compound & space group & case & theory & remark & top zone-centre optical mode [cm-1] \\
\hline
InGaSc2N4 & P-42m & on the lattice of InGaAl2N4 & PBE & without LO-TO splitting & 733 \\
Ni₃WO₆ & R3, rhombohedral & - & PET-OMat-S (machine-learned potential) & without LO-TO splitting & 765 \\